Computed values

Compound; Space group; Functional; Compression modulus [GPa]
tetragonal Al₂CuPd₃; P4/mmm, No. 123; r2SCAN; 171
monoclinic La₄GeAs₂S; P2/m, No. 10; r2SCAN+rVV10; 70
Zn2SiF8; C2/m; r2SCAN; 86
orthorhombic Al₈Mg₃Ba₃; Immm, No. 71; r2SCAN; 44